Calculated properties

ZrO₂(1̄11) (monoclinic, hydroxylated, bridging OH at 4.5 nm⁻²), surface Zr atom (bonded to 6 O, and to N of the adsorbate; 1.1 Å below the adsorbate-free surface's top heavy atom) beside intact adsorbed Hf(NMe2)4, θ = 0.75 nm⁻²; PBEsol ΔSCF on r2SCAN+rVV10 geometries (remark: its lab check passed, but had no case like this; a bond of the surface opens; less sure for a transition metal in a compound); Zr 3d5/2 chemical shift referenced to the substrate's own Zr 3d5/2 line 0.21 eV